Calculated properties

arsenopyrite-type iridium pernitride by LDA (remark: doubtful: it includes the strain energy of another functional's geometry) -> formation energy -0.32 eV per atom
In2Ga5AlP8 (space group P3m1), neutral P vacancy (site 3 of 8), 48-atom cell by r2SCAN -> calculated gap between filled and empty levels 0.000 eV
CoAsP (space group P2_1/c) by MACE-MPA-0 (machine-learned potential) -> volume 14.4 Å³ per atom
Nb3V3Fe2 (space group Fmmm) by WC -> density of states within about 0.4 eV of the Fermi level 0.872 states/eV per atom
tellurium-I by BLYP (remark: doubtful: so small a gap may close between the k-points) -> calculated band gap 0.04 eV; vs experimental value: band gap 0.33 eV (hexagonal)
Ba2PtCu (11-20) surface (space group R3m), 8.9 Å slab by vdW-DF3-opt2 -> density of states within about 0.2 eV of the Fermi level 0.845 states/eV per atom
CdHg4Te5 (space group I-4), neutral Te interstitial, 30-atom cell by PBE0-1/3 (remark: doubtful) -> calculated widest gap near the Fermi level 1.863 eV, calculated gap between filled and empty levels 1.863 eV; vs experimental value: undoped Hg0.8Cd0.2Te (alloy, F-43m): band gap 0.16 eV (298 K, optical absorption)
PdRhRu12 (space group P2/m) by MACE-MPA-0 (machine-learned potential) -> bulk modulus 300 GPa
TiAl2 (space group I4_1/amd), Ag substitutional on Ti, 1 out of 8 by optB88-vdW -> density of states within about 0.4 eV of the Fermi level 0.451 states/eV per atom
TaNi2 (space group Fmmm) by HISS -> density of states within about 0.4 eV of the Fermi level 0.267 states/eV per atom
CaCu2GeS4 (space group I-42m) by r2SCAN -> formation energy -0.89 eV per atom
chalcopyrite CuTlS2 (space group I-42d), neutral S vacancy, 32-atom cell, μi = μi(pure element) by vdW-DF2 -> formation energy 0.25 eV